Relaxed structures from a DFT study of Be on Si's site next to interstitial F in SiC (P63mc); 4H polytype

They can include metastable forms, forms that only their symmetry keeps from distorting, and reference structures, such as a clean host or a free molecule. Many lattices were held, and may come from another functional. Learned potentials proposed many of the starting structures, and made any amorphous part.

A supercell with the defect (1 Be, 48 C, 1 F and 47 Si atoms, net moment 1 μB), relaxed in r2SCAN:
97
Lattice="9.2337 5.3311 0 -9.2337 5.3311 0 0 5.3311 10.0772" pbc="T T T"
Si -4.613 2.671 0.001
Si 4.614 2.671 0.001
Si -6.161 5.336 0.001
Si -3.088 5.332 0.001
Si 0 5.325 0.005
Si 3.088 5.332 0.001
Si 6.161 5.336 0.001
Si -1.543 7.994 0.005
Si 1.543 7.994 0.006
C 0.001 10.385 1.738
C -1.593 2.72 1.819
C 1.593 2.72 1.82
C -6.166 5.337 1.894
C -3.093 5.34 1.89
C 0 5.331 1.894
C 3.094 5.34 1.891
C 6.165 5.336 1.894
C -4.62 7.999 1.892
C -1.551 7.972 1.895
C 1.55 7.971 1.895
C 4.62 7.999 1.892
Be -0.001 2.176 2.085
Si -4.622 4.445 2.516
Si -1.552 4.439 2.498
Si 1.552 4.439 2.498
Si 4.623 4.445 2.516
Si -6.188 7.127 2.501
Si -3.094 7.103 2.517
Si 0.001 7.099 2.519
Si 3.094 7.103 2.517
Si 6.188 7.127 2.501
Si 1.55 9.749 2.516
Si -1.549 9.751 2.517
F 0 11.989 3.343
C -1.542 4.437 4.407
C 1.544 4.438 4.407
C -6.163 7.111 4.405
C -3.08 7.108 4.413
C 0.001 7.103 4.414
C 3.082 7.108 4.413
C 6.164 7.111 4.406
C -4.609 9.776 4.411
C -1.525 9.778 4.424
C 1.526 9.778 4.424
C 4.611 9.776 4.412
C 0 12.416 4.788
Si -3.084 5.333 5.033
Si 0 5.326 5.031
Si 3.085 5.333 5.033
Si -4.617 8 5.031
Si -1.54 7.991 5.037
Si 1.54 7.99 5.038
Si 4.618 8 5.032
Si -3.073 10.668 5.036
Si 3.074 10.668 5.035
Si -7.634 8.029 5.097
Si 7.635 8.029 5.097
Si 0 10.578 5.185
C -0.001 5.326 6.92
C -4.622 7.997 6.919
C -1.542 7.994 6.923
C 1.54 7.994 6.923
C 4.62 7.997 6.919
C -6.152 10.659 6.921
C -3.077 10.667 6.922
C 3.076 10.667 6.922
C 6.15 10.659 6.921
C -0.001 10.626 7.02
C -1.551 13.329 6.963
C 1.55 13.329 6.963
Si -1.548 6.219 7.546
Si 1.545 6.219 7.546
Si -3.086 8.889 7.545
Si 3.083 8.889 7.546
Si -6.145 8.892 7.576
Si -0.002 8.855 7.592
Si 6.143 8.892 7.575
Si -1.55 11.544 7.587
Si 1.547 11.543 7.587
Si -4.619 11.555 7.556
Si 4.616 11.555 7.556
Si -0.001 14.215 7.558
C -1.547 6.227 9.433
C 1.545 6.228 9.433
C -3.095 8.899 9.423
C 3.093 8.899 9.424
C -0.001 14.196 9.434
C -6.155 8.89 9.464
C -0.001 8.876 9.46
C 6.153 8.891 9.462
C -1.546 11.55 9.469
C 1.544 11.549 9.469
C -4.622 11.558 9.452
C 4.621 11.558 9.452
Si 0 5.332 10.006
Si -1.563 8.013 10.057
Si 1.562 8.014 10.058

A supercell with the defect (1 Be, 48 C, 1 F and 47 Si atoms, net moment 1 μB), relaxed in HSE06:
97
Lattice="9.2337 5.3311 0 -9.2337 5.3311 0 0 5.3311 10.0772" pbc="T T T"
Si -4.613 2.672 0.001
Si 4.614 2.672 0.001
Si -6.16 5.336 0.001
Si -3.088 5.332 0.001
Si 0 5.325 0.005
Si 3.088 5.332 0.001
Si 6.16 5.336 0
Si -1.543 7.995 0.005
Si 1.542 7.995 0.005
C 0.001 10.388 1.739
C -1.595 2.72 1.818
C 1.595 2.72 1.819
C -6.165 5.336 1.895
C -3.093 5.34 1.891
C 0 5.332 1.894
C 3.093 5.34 1.891
C 6.164 5.336 1.894
C -4.62 7.999 1.892
C -1.55 7.973 1.895
C 1.55 7.972 1.896
C 4.619 7.999 1.892
Be -0.001 2.168 2.08
Si -4.621 4.445 2.516
Si -1.552 4.439 2.497
Si 1.552 4.439 2.497
Si 4.623 4.445 2.516
Si -6.186 7.127 2.501
Si -3.093 7.103 2.517
Si 0.001 7.099 2.519
Si 3.093 7.103 2.517
Si 6.186 7.127 2.501
Si -1.551 9.75 2.518
Si 1.552 9.748 2.517
F 0 12.002 3.354
C -1.542 4.436 4.407
C 1.544 4.437 4.408
C -6.162 7.11 4.406
C -3.08 7.107 4.413
C 0.001 7.103 4.414
C 3.082 7.107 4.413
C 6.164 7.11 4.406
C -4.609 9.775 4.412
C -1.525 9.777 4.425
C 1.527 9.777 4.425
C 4.611 9.775 4.412
C 0.001 12.411 4.772
Si -3.084 5.332 5.033
Si 0 5.326 5.03
Si 3.084 5.332 5.033
Si -4.617 7.999 5.031
Si -1.54 7.99 5.037
Si 1.54 7.99 5.037
Si 4.618 7.999 5.032
Si -3.074 10.668 5.035
Si 3.075 10.668 5.035
Si -7.635 8.027 5.098
Si 7.636 8.027 5.099
Si 0 10.575 5.188
C -0.001 5.326 6.921
C -4.622 7.997 6.919
C -1.542 7.994 6.923
C 1.54 7.994 6.923
C 4.62 7.997 6.919
C -6.152 10.659 6.921
C -3.078 10.667 6.922
C 3.076 10.667 6.922
C 6.15 10.659 6.921
C -0.001 10.626 7.022
C -1.551 13.329 6.963
C 1.55 13.328 6.964
Si -1.548 6.219 7.545
Si 1.545 6.219 7.546
Si -3.087 8.889 7.544
Si 3.084 8.89 7.545
Si -6.146 8.892 7.576
Si -0.002 8.854 7.593
Si 6.144 8.892 7.575
Si -1.55 11.544 7.587
Si 1.547 11.544 7.587
Si -4.619 11.555 7.556
Si 4.616 11.555 7.556
Si -0.001 14.215 7.558
C -1.547 6.228 9.432
C 1.546 6.229 9.433
C -3.095 8.9 9.423
C 3.094 8.9 9.423
C -0.001 14.198 9.435
C -6.155 8.891 9.464
C -0.001 8.876 9.461
C 6.153 8.891 9.462
C 1.544 11.55 9.47
C -4.622 11.558 9.452
C -1.546 11.55 9.47
C 4.621 11.559 9.452
Si 0 5.333 10.003
Si -1.564 8.014 10.056
Si 1.563 8.015 10.057

A supercell with the defect (1 Be, 48 C, 1 F and 47 Si atoms, net moment 1 μB), relaxed in PBEsol:
97
Lattice="9.2337 5.3311 0 -9.2337 5.3311 0 0 5.3311 10.0772" pbc="T T T"
Si -4.613 2.671 0.002
Si 4.613 2.671 0.002
Si -6.16 5.337 0.001
Si -3.087 5.332 0.003
Si 0 5.323 0.007
Si 3.087 5.332 0.003
Si 6.159 5.337 0
Si -1.543 7.999 0.006
Si 1.542 7.997 0.007
C 0.002 10.448 1.737
C -1.586 2.699 1.82
C 1.587 2.699 1.82
C -6.162 5.335 1.894
C -3.085 5.334 1.893
C 0 5.328 1.896
C 3.086 5.333 1.893
C 6.161 5.336 1.893
C -4.618 7.997 1.893
C -1.545 7.981 1.896
C 1.545 7.978 1.896
C 4.619 7.997 1.893
Be -0.002 2.045 2.025
Si -4.621 4.444 2.517
Si -1.543 4.424 2.5
Si 1.543 4.425 2.5
Si 4.622 4.444 2.516
Si -6.184 7.124 2.501
Si -3.089 7.105 2.519
Si 0.001 7.101 2.52
Si 3.089 7.104 2.519
Si 6.185 7.125 2.502
Si -1.539 9.77 2.514
Si 1.54 9.766 2.513
F 0 11.987 3.381
C -1.543 4.438 4.407
C 1.544 4.438 4.407
C -6.162 7.112 4.405
C -3.079 7.11 4.413
C 0.001 7.105 4.413
C 3.081 7.11 4.413
C 6.164 7.112 4.406
C -4.609 9.777 4.411
C -1.522 9.783 4.423
C 1.523 9.782 4.423
C 4.611 9.777 4.411
C 0.001 12.423 4.801
Si -3.084 5.334 5.031
Si 0 5.327 5.028
Si 3.085 5.334 5.03
Si -4.618 8.001 5.031
Si -1.539 7.995 5.034
Si 1.539 7.995 5.035
Si 4.618 8.001 5.032
Si -3.072 10.67 5.035
Si 3.073 10.669 5.034
Si -7.634 8.032 5.103
Si 7.634 8.032 5.103
Si 0 10.58 5.197
C -0.001 5.328 6.918
C -4.621 7.998 6.918
C -1.542 7.996 6.92
C 1.54 7.996 6.921
C 4.62 7.998 6.919
C -6.15 10.659 6.918
C -3.077 10.669 6.922
C 3.075 10.668 6.922
C 6.148 10.659 6.918
C -0.002 10.625 7.033
C -1.554 13.331 6.971
C 1.552 13.33 6.971
Si -1.55 6.219 7.54
Si 1.547 6.219 7.54
Si -3.086 8.891 7.543
Si 3.083 8.891 7.544
Si -6.143 8.895 7.578
Si -0.002 8.851 7.595
Si 6.141 8.895 7.578
Si -1.55 11.546 7.59
Si 1.547 11.545 7.59
Si -4.618 11.556 7.556
Si 4.615 11.556 7.556
Si -0.001 14.218 7.557
C -1.551 6.228 9.425
C 1.549 6.229 9.425
C -3.095 8.9 9.422
C 3.094 8.901 9.424
C -0.001 14.199 9.436
C -6.154 8.891 9.466
C -0.001 8.873 9.464
C 6.151 8.892 9.464
C -4.621 11.558 9.452
C -1.545 11.552 9.473
C 1.543 11.551 9.473
C 4.619 11.559 9.452
Si 0 5.342 9.999
Si -1.565 8.01 10.055
Si 1.564 8.01 10.055

A supercell with the defect (1 Be, 48 C, 1 F and 47 Si atoms, net moment 1 μB), relaxed in RPBE:
97
Lattice="9.2337 5.3311 0 -9.2337 5.3311 0 0 5.3311 10.0772" pbc="T T T"
Si -4.613 2.672 0.002
Si 4.613 2.672 0.002
Si -6.16 5.337 0.001
Si -3.088 5.332 0.002
Si 0 5.323 0.006
Si 3.088 5.332 0.003
Si 6.16 5.337 0.001
Si -1.543 7.997 0.006
Si 1.542 7.997 0.007
C 0.002 10.423 1.735
C -1.59 2.706 1.818
C 1.59 2.706 1.818
C -6.163 5.336 1.895
C -3.088 5.336 1.892
C 0 5.328 1.895
C 3.089 5.335 1.892
C 6.163 5.336 1.894
C -4.619 7.998 1.892
C -1.547 7.976 1.896
C 1.547 7.974 1.896
C 4.619 7.997 1.893
Be -0.001 2.095 2.034
Si -4.621 4.444 2.517
Si -1.546 4.429 2.498
Si 1.547 4.429 2.499
Si 4.623 4.444 2.516
Si -6.185 7.125 2.501
Si -3.091 7.104 2.518
Si 0.001 7.099 2.52
Si 3.091 7.103 2.518
Si 6.185 7.125 2.501
Si -1.544 9.761 2.516
Si 1.545 9.758 2.514
F 0 11.986 3.364
C -1.542 4.437 4.406
C 1.544 4.438 4.406
C -6.162 7.111 4.405
C -3.08 7.109 4.413
C 0.001 7.104 4.413
C 3.082 7.109 4.413
C 6.164 7.112 4.406
C -4.609 9.776 4.411
C -1.523 9.781 4.423
C 1.524 9.78 4.423
C 4.611 9.776 4.411
C 0.001 12.423 4.808
Si -3.084 5.333 5.031
Si 0 5.326 5.028
Si 3.085 5.333 5.031
Si -4.618 8 5.031
Si -1.539 7.993 5.035
Si 1.539 7.993 5.035
Si 4.618 8 5.031
Si -3.073 10.669 5.035
Si 3.073 10.669 5.034
Si -7.632 8.033 5.103
Si 7.633 8.032 5.103
Si 0 10.578 5.194
C -0.001 5.328 6.919
C -4.622 7.997 6.918
C -1.542 7.995 6.921
C 1.54 7.995 6.922
C 4.62 7.997 6.919
C -6.151 10.659 6.919
C -3.077 10.668 6.921
C 3.075 10.668 6.921
C 6.149 10.659 6.919
C -0.001 10.625 7.031
C -1.554 13.331 6.971
C 1.552 13.331 6.971
Si -1.55 6.219 7.542
Si 1.546 6.219 7.542
Si -3.086 8.891 7.543
Si 3.083 8.891 7.544
Si -6.143 8.895 7.578
Si -0.002 8.851 7.595
Si 6.141 8.895 7.578
Si -1.55 11.545 7.59
Si 1.547 11.545 7.59
Si -4.618 11.556 7.556
Si 4.616 11.556 7.556
Si -0.001 14.218 7.558
C -1.55 6.228 9.427
C 1.549 6.229 9.427
C -3.096 8.901 9.422
C 3.094 8.901 9.422
C -0.001 14.198 9.436
C -6.154 8.891 9.466
C -0.001 8.873 9.463
C 6.152 8.892 9.464
C -4.622 11.558 9.452
C -1.545 11.551 9.473
C 1.544 11.55 9.473
C 4.62 11.559 9.452
Si 0 5.341 10
Si -1.566 8.012 10.054
Si 1.565 8.012 10.054
